DFT results

Formula  Space group  Case  Method  Remark  Substitution energy [eV]
Fe3Al2Si3  P-1  Sn(Al) defect (15-fold site), 1 in 8  r2SCAN+rVV10  doubtful  1.9
rhombohedral graphite (C)  -  Li(C) defect, 1 in 50  rVV10  -  6.5
Si7CGe6  R3  Ga(Si) defect (site 2 of 3), 1 in 14  DFT-r2SCAN  -  0.3
V2Ru3  I4/mmm  Ti(V) defect, 1 in 10  DFT-PBEsol  -  -0.7
CdSe  Fm-3m  Cu substituting for Cd, 1 in 16  DFT-HSE06  doubtful: it includes the strain energy of another functional's geometry  1.7
Hg2Mo2O7  P-1  W(Mo) defect (site 1 of 2), 1 in 8  DFT-r2SCAN  doubtful: two programs disagree under PBEsol  -0.8
Ta3Ti2VC6  P-1  Sn substituting for Ta (site 2 of 2), 1 in 6  r2SCAN+SOC  doubtful: it includes the strain energy of another functional's geometry  6.4
Y2TeSe  R3m  P(Se) defect, 1 in 7  DFT-r2SCAN  -  -0.1
FeRhPdZn  F-43m  Al(Fe) defect, 1 in 8  SevenNet-0 (machine-learned potential)  -  -1.9
Ti5Ge3  P-31m  Sn(Ge) defect, 1 in 18  optB88-vdW  doubtful: it includes the strain energy of another functional's geometry  1.1
Ti2Pt3Zn2  R-3m  Al substituting for Zn, 1 in 8  DFT-HSE06  doubtful: it includes the strain energy of another functional's geometry  -0.5
cubic CdO2  Pa-3  F substituting for O, 1 in 16  DFT-HSE06  doubtful: it includes the strain energy of another functional's geometry  -0.8
Ca2Mg3Ir  P6_3/mmc  La(Ca) defect, 1 in 12  DFT-HSE06  -  -0.3
Sr5Cu3  Fmmm  Zn substituting for Cu (8-fold site), 1 in 12  PET-OMat-S (machine-learned potential)  -  -0.5
InSiTe3  P-31m  Pt(Si) defect, 1 in 6  DFT-HSE06  doubtful: it includes the strain energy of another functional's geometry  1.1
Pd2AuSnSb  P3m1  Ga substituting for Sn, 1 in 6  DFT-r2SCAN  -  -0.5
BaTiPt  P4/nmm  Ag substituting for Pt, 1 in 8  DFT-PBEsol  -  2.3
Ti3Ni4  R-3  Rh(Ni) defect (14-fold site), 1 in 16  DFT (LDA)  doubtful: it includes the strain energy of another functional's geometry  -0.9
Mo3RuCo2Si3  P3m1  Ni substituting for Si (next to 3 Co, 3 Mo, 1 Ru and 3 Si), 1 in 12  DFT-HSE06  doubtful: the cells may differ in a second way, such as a distortion that only some of them made, so their differences needn't come from the stated change  2.3
Cu4Ga3AlO8  P2/m  Ag(Cu) defect (site 1 of 2), 1 in 8  DFT-PBEsol  -  0.5
Mo3S4  R-3  Nb(Mo) defect, 1 in 12  DFT-r2SCAN  -  -0.8
Sc4C3  I-43d  Rh(Sc) defect, 1 in 16  DFT-r2SCAN  -  2.4
SbS2  -  Bi(S) defect (next to 1 Sb) in a sheet, 1 in 20  BLYP+D3  doubtful: it includes the strain energy of another functional's geometry  1.8
Sb4Te3  R-3m  Y substituting for Sb (6-fold site), 1 in 16  optB86b-vdW  doubtful: it includes the strain energy of another functional's geometry  -2.9
Hf3Sn2S7Se3  P3m1  Sb(Se) defect (site 3 of 3), 1 in 9  r2SCAN+D3(BJ)  -  1.9
CaY2Se4  P2/m  I(Se) defect (5-fold site), 1 in 16  vdW-DF-cx  doubtful: it includes the strain energy of another functional's geometry  0.7
YFeC  P4_2/mmc  Lu(Y) defect, 1 in 8  DFT-r2SCAN  -  0.0
Ba2Au4Ga3Sb  C222  La(Ba) defect, 1 in 6  DFT-PBEsol  -  -0.2
Ta3Zn2N  P4132  P substituting for N, 1 in 4  DFT (LDA)  doubtful: it includes the strain energy of another functional's geometry  3.3
Mg2HfIn  P4/mmm  Nb substituting for Hf, 1 in 8  DFT-PBEsol  -  0.6
Nb3WCN3  P3m1  B substituting for N (site 1 of 3), 1 in 12  SOGGA  doubtful: it includes the strain energy of another functional's geometry  3.4
Ba4SrInAl5  P-6m2  La substituting for Ba (14-fold site), 1 in 12  optB88-vdW  doubtful: it includes the strain energy of another functional's geometry  -0.2